| compound | symmetry | system | theory | remark | mean defect scattering rate of 2 THz phonons [ns⁻¹] | mean defect scattering rate of 3 THz phonons [ns⁻¹] | mean defect scattering rate of 4 THz phonons [ns⁻¹] | mean defect scattering rate of 6 THz phonons [ns⁻¹] | mean defect scattering rate of 8 THz phonons [ns⁻¹] | mean defect scattering rate of 12 THz phonons [ns⁻¹] |
|---|---|---|---|---|---|---|---|---|---|---|
| 4H-silicon carbide | P6₃mc, hexagonal | molybdenum dopant on a silicon site (Mo_Si), 1×10²⁰ cm⁻³ neutral defects on silicon k sites in 4H, 2 unpaired spins each | r2SCAN + T-matrix and Boltzmann transport | this method missed its lab check; leaves out scattering by the defect's spin or reorientation | 0.99 | 18 | 260 | 110 | 72 | 73 |